We ran HSE06 on Cs3LaCl6 (space group Fm-3m) and found that its calculated band gap is 6.00 eV.

We ran r2SCAN+U on Ni2Mn3F10 (space group C2/m) and found that its largest atomic moment is 4.26 μB, its magnetisation is 0.71 T and its lead of parallel spins over the best other order is -30.5 meV per magnetic atom.

When ordered Hf0.5Ti0.5O2 (space group C2/c) is calculated with r2SCANh, the volume is 10.4 Å³/atom.

When BaLaDyMgS5 (space group Cmc21) is calculated with GGA-PBE (remark: 4f moments left out), the net magnetic moment is 0.00 μB/atom.